Task: estimate the DFT (PBEsol) result for Zr2CoNi (space group Amm2) (-1% uniaxial strain along [001]).
Answer: mean density of states in a window of roughly ±0.2 eV centred on EF 0.831 states/eV per atom, mean Fermi speed 3.107 10⁵ m/s, ΔE vs. the undeformed cell 0.332 meV/atom and applied uniaxial stress (σ > 0 for tension) -0.687 GPa